Simulation summary

Formula	Symmetry	Case	Method	Remark	Result
initially bare amorphous InGaZnO4, after replacing 3.4 O per nm² by 2 Br each	-	1.16 nm² cell	r2SCAN+rVV10	a rebuilt layer, which a real surface needn't reach; one patch of a glass that a learned potential made	mean Bader charge before the modification (surface Ga bonded to 1 Br of the added atoms) 1.93 e; mean Bader charge after the modification (surface Ga bonded to 1 Br of the added atoms) 1.84 e; mean length of the intact back bonds to O before the modification (surface Ga bonded to 1 Br of the added atoms) 1.866 Å; mean length of the intact back bonds to O after the modification (surface Ga bonded to 1 Br of the added atoms) 1.881 Å
F substituting for O in a stack of orthorhombic Hf0.5Zr0.5O2 sandwiched between TiN(111) electrodes	-	1.4 Å from the outermost electrode layer at interface 2, site with 2 Hf + 3 Ti nearest neighbours, areal density 6.3×10¹³ cm⁻²	LAK	one site in one model; the defect moves or rebonds away from this site; far spins add noise; not checked against measurements	formation energy at the electrode's Fermi level (against F2 molecules and O2 molecules) 0.85 eV
TiF4/C54-TiSi2(001) adsorption system with a bare substrate	-	molecular adsorption, coverage 0.64 nm⁻²	r2SCAN+rVV10	not checked against measurements; the thin slab distorts; the surface is metastable, as it has a lower form	adsorption energy (negative if bound) -2.75 eV
SrPd2Sb2	P4/nmm	r2SCAN structure	HSE06	-	mean Fermi velocity 7.12 ×10⁵ m/s
amorphous TiO2 with 4.1 OH per nm²	-	reaction Ru(tmm)(CO)3 → Ru(tmm)(CO)2* + CO (Ru(tmm)(CO)3 = tricarbonyl(trimethylenemethane)ruthenium) at a full inhibitor layer of 3-hexyne (bound by hexyne + H* → C6H11*; 2.7 per nm²), less one molecule per cell,, 1.46 nm² cell	ωB97M-V//r2SCAN+rVV10	not checked against measurements; one patch of a glass that a learned potential made	reaction energy (from the separated reactants to the adsorbed products) 0.43 eV
zinc-blende GaSb	No. 216	Sn_Ga, charge state +1	r2SCAN	-	displacement of Sn from the lattice site 0.00 Å
β-Si3N4(0001) with 6.0 F and 6.0 NH per nm² and adsorbed MoF6	-	molecular adsorption, coverage 0.67 nm⁻²	rev-vdW-DF2//r2SCAN+rVV10	not checked against measurements; the gap nearly closes, so it's sensitive to the cell and method	adsorption energy (negative if bound) -0.29 eV
hydroxylated (-111) surface of monoclinic HfO2 with 2.3 terminal and 2.3 bridging OH groups per nm²	-	C atom (bonded to 3 H and Ga; C-Ga 1.99 Å; one of 2 alike) of intact adsorbed GaMe3, coverage = 0.76/nm2	PBEsol ΔSCF on r2SCAN+rVV10 geometries	not checked against measurements	core-level C 1s binding-energy shift (relative to C bonded to 3 H and Ga in gaseous GaMe3) -1.29 eV
diamond cubic Si	-	V_Si–Zn_Si, most favourable atomic arrangement for each defect charge	HSE06	the spin is unsure	change in formation energy at a hydrostatic volume change of +1.5% (charge -2, Fermi level at the valence band top) 86 meV; change in formation energy at +2% biaxial strain in the (001) plane in the most favourable orientation (charge -2, Fermi level at the valence band top) -258 meV; change in formation energy at +1% strain under uniaxial stress along [110] in the most favourable orientation (charge -2, Fermi level at the valence band top) -76 meV
amorphous In-Ga-Zn oxide (In:Ga:Zn = 1:2:1)	-	O atom (neighbours Ga at 1.86 Å (which has 4 O), Zn at 1.97 Å (4 O), Ga at 2.14 Å (5 O), In at 2.37 Å (6 O)), defect-free, quenched sample 3, 1 eV broadening, energy scale calibrated to ZnO's measured peak	LAK with a full core hole on r2SCAN geometries	such values missed their lab check; a learned potential made the glass	onset of the O K-edge absorption (where the cross-section reaches 0.25 Mb) 531.98 eV; centroid of the O K-edge absorption (over 528 to 548 eV) 538.58 eV; peak energy of the O K-edge absorption (1st of 3 peaks) 535.6 eV; peak energy of the O K-edge absorption (2nd of 3 peaks) 540.2 eV; peak energy of the O K-edge absorption (3rd of 3 peaks) 545.8 eV
gaseous GaH2Me	-	name: dihydrido(methyl)gallium	CCSD(T)//ωB97X-D3(BJ)	not checked against measurements	adiabatic ionization energy 9.39 eV; adiabatic electron affinity 0.10 eV; anion vertical detachment energy 0.73 eV
Rh(CH2CHCH2)2(ads) → Rh(CH2CHCH2)(CH2CCH2)(ads) + H(ads) on Si-terminated RhSi(011) (MnP type, axes b < a < c)	-	-	harmonic transition-state theory on optB88-vdW//rev-vdW-DF2	the same calculation in rev-vdW-DF2 missed its lab check on barriers; the barrier may be too low, as DFT didn't follow the whole path	log10 of the forward rate constant in s⁻¹ (200 °C) 3.3; log10 of the forward rate constant in s⁻¹ (300 °C) 5.1; log10 of the forward rate constant in s⁻¹ (400 °C) 6.4; log10 of the backward rate constant in s⁻¹ (300 °C, per site at unit coverages) 3.7
hydroxyl-covered β-Ga2O3(010) slab with 5.8 terminal and 5.8 bridging OH per nm² of surface	-	surface O atom (bonded to 2 Ga, and to Mo of the adsorbate; 1.9 Å below the adsorbate-free surface's top heavy atom) beside the adsorbed product of the step O-H* + MoO2Cl2 → O-MoO2Cl* + HCl, coverage = 0.73/nm2	r2SCAN on r2SCAN+rVV10 geometries	the product may have lower forms	Bader charge of O (ground state) -1.20 e; Bader charge of O (with the core hole, counting its charge) -0.76 e
single gas-phase pair of neutral Au and Hg atoms	-	collision treated classically, repulsive wall only, lowest state found, as a function of relative translational energy	scalar-relativistic LDA	not checked against measurements	momentum-transfer cross section (at 100 eV) 6.07 Å²; momentum-transfer cross section (at 300 eV) 4.04 Å²; momentum-transfer cross section (at 1000 eV) 2.37 Å²; momentum-transfer cross section (at 3000 eV) 1.38 Å²
H at the Rh Σ3 (112)[1-10] symmetric tilt GB (fcc)	-	solute coverage of one atom per 0.71 nm²	r2SCAN	not checked against measurements	free-surface segregation energy from an interstitial site in bulk Rh (negative if bound) (solute at its most stable site on either fracture surface) -0.91 eV
bare TiN(100)	-	reaction Ru(EtCp)2 → C14H17Ru* + H* (by C-H scission, on the surface's metal atoms; Ru(EtCp)2 = bis(ethylcyclopentadienyl)ruthenium) at a full inhibitor layer of thiophene (bound by thiophene → C4H3S* + ½ H2; 3.9 per nm²), less one molecule per cell,, 1.78 nm² cell	optB88-vdW//r2SCAN+rVV10	not checked against measurements; from a constrained structure, not a true saddle	transition-state energy (relative to the separated reactants) -0.07 eV; activation barrier (from the adsorbed state) 1.28 eV; shift of the transition-state energy by the inhibitor (inhibited less uninhibited surface, each at its best site) -0.28 eV
Σ59 (553)[1-10] symmetric tilt grain boundary in bcc Mo	-	-	RPBE	the same calculation in r2SCAN missed its lab check	grain boundary energy 1.915 J/m²
single interstitial Mo atom in a-Ga2O3	-	charge q = +5, EF − E_VBM = Eg/2, mean of the per-cell minimum-energy sites	r2SCAN+rVV10 on r2SCAN geometries	not checked against measurements; a learned potential made the glass	solution energy (against bulk Mo) -1.65 eV; solution energy (against a free Mo atom) -7.63 eV
amorphous SiO2 with 4.1 OH groups/nm²	-	C atom (in a molecule with no bond to the surface; bonded to 3 H and C; one of 4 alike) of intact adsorbed SiH3(NiPr2), coverage = 0.69/nm2	r2SCAN+rVV10	one small patch, and a learned potential made the glass; the surface is metastable, as it has a lower form; at best metastable, as a reacted form is lower	bond length C-H 1.09 Å; bond length C-C 1.53 Å; height above the adsorbate-free surface's top heavy atom 1.4 Å
ZnTe	No. 216	(111) CTB, ortho-twin, ε∥ = −2% (biaxial), boundary spacing 36 Å	HSE06 on r2SCAN geometries	not checked against measurements; a shift away from the gap comes only from the repetition	theoretical band gap narrowing 0.002 eV; valence band edge relative to the perfect crystal's 0.006 eV; conduction band edge relative to the perfect crystal's 0.004 eV
a free-standing (10-10) film of 6 cation layers cut from wurtzite (P63mc) AlN	-	2×1 cell, with 1 H2O taken up on each face per 31 Å² cell	PBEsol on r2SCAN+rVV10 geometries	not checked against measurements; sensitive to the arrangement of H	magnitude of the difference between its faces' vacuum levels 0.00 eV
(111)-oriented Cu2O with a clean surface	-	ligand transfer O* + SOCl2 → O-SOCl* + Cl*, which hands Cl to a top Cu atom (originally bonded to 1 O), periodic surface cell, 1.24 nm² in area	r2SCAN+rVV10	not checked against measurements; a higher saddle may lie on the way; a lower path may exist; the path was followed in a higher electronic state; the saddle covers only a later part of the step; the saddle may be that of another motion	transition-state energy (relative to the separated reactants) -1.91 eV
gaseous BH(NH2)2	-	name: diaminoborane	PBE0-D3(BJ)//ωB97X-D3(BJ)	not checked against measurements	adiabatic ionization energy 9.14 eV
SiH2Br adsorbed on Si-terminated TiSi(210) (axes b < c < a)	-	-	optB88-vdW//rev-vdW-DF2	the same calculation in rev-vdW-DF2 missed its lab check	formation energy (against SiH4(g), HBr(g) and H2(g)) -2.04 eV